DFT results

scalar-relativistic PBE0 gives an isolated pair of neutral P and S atoms (lowest electronic state found, classical scattering by the repulsive part of the potential, by centre-of-mass energy) (remark: not checked against measurements) a momentum-transfer cross section (at 100 eV) of 3.12 Å², a momentum-transfer cross section (at 300 eV) of 1.68 Å², a momentum-transfer cross section (at 1000 eV) of 0.749 Å² and a momentum-transfer cross section (at 3000 eV) of 0.312 Å².
scalar-relativistic r²SCAN predicts that a free pair of neutral beryllium and mercury atoms (lowest-lying state found, classical elastic scattering, repulsive part of the interaction, vs. relative kinetic energy) (remark: not checked against measurements) has a momentum-transfer cross section (at 100 eV) of 2.63 Å², a momentum-transfer cross section (at 300 eV) of 1.47 Å², a momentum-transfer cross section (at 1000 eV) of 0.671 Å² and a momentum-transfer cross section (at 3000 eV) of 0.295 Å².
scalar-relativistic ωB97M-V gives a free pair of neutral carbon and manganese atoms (lowest-lying state found, classical elastic scattering, repulsive part of the interaction, vs. relative kinetic energy) (remark: not checked against measurements) a momentum-transfer cross section (at 100 eV) of 1.81 Å², a momentum-transfer cross section (at 300 eV) of 1.07 Å², a momentum-transfer cross section (at 1000 eV) of 0.486 Å² and a momentum-transfer cross section (at 3000 eV) of 0.197 Å².
scalar-relativistic PBE0 gives a free pair of neutral bromine and palladium atoms (lowest-lying state found, classical elastic scattering, repulsive part of the interaction, vs. relative kinetic energy) (remark: not checked against measurements) a momentum-transfer cross section (at 100 eV) of 4.52 Å², a momentum-transfer cross section (at 300 eV) of 2.95 Å², a momentum-transfer cross section (at 1000 eV) of 1.65 Å² and a momentum-transfer cross section (at 3000 eV) of 0.862 Å².
scalar-relativistic LDA predicts that a free pair of neutral xenon and tantalum atoms (lowest-lying state found, classical elastic scattering, repulsive part of the interaction, vs. relative kinetic energy) (remark: not checked against measurements) has a momentum-transfer cross section (at 100 eV) of 5.92 Å², a momentum-transfer cross section (at 300 eV) of 3.76 Å², a momentum-transfer cross section (at 1000 eV) of 2.12 Å² and a momentum-transfer cross section (at 3000 eV) of 1.19 Å².
scalar-relativistic LDA predicts that an isolated pair of neutral Si and Ge atoms (lowest electronic state found, classical scattering by the repulsive part of the potential, by centre-of-mass energy) (remark: not checked against measurements) has a momentum-transfer cross section (at 100 eV) of 3.08 Å², a momentum-transfer cross section (at 300 eV) of 1.82 Å², a momentum-transfer cross section (at 1000 eV) of 0.935 Å² and a momentum-transfer cross section (at 3000 eV) of 0.435 Å².
scalar-relativistic ωB97M-V predicts that a free pair of neutral oxygen and lead atoms (lowest-lying state found, classical elastic scattering, repulsive part of the interaction, vs. relative kinetic energy) (remark: not checked against measurements) has a momentum-transfer cross section (at 100 eV) of 3.35 Å², a momentum-transfer cross section (at 300 eV) of 2.02 Å², a momentum-transfer cross section (at 1000 eV) of 1.03 Å² and a momentum-transfer cross section (at 3000 eV) of 0.496 Å².
scalar-relativistic LDA predicts that a free pair of neutral potassium and vanadium atoms (lowest-lying state found, classical elastic scattering, repulsive part of the interaction, vs. relative kinetic energy) (remark: not checked against measurements) has a momentum-transfer cross section (at 100 eV) of 3.27 Å², a momentum-transfer cross section (at 300 eV) of 1.89 Å², a momentum-transfer cross section (at 1000 eV) of 0.949 Å² and a momentum-transfer cross section (at 3000 eV) of 0.439 Å².